cadmium diarsenide in I4122 ((110) plane strained biaxially by -4.5%) was studied in HSE06, where its average volume per atom equals 23.9 Å3/atom.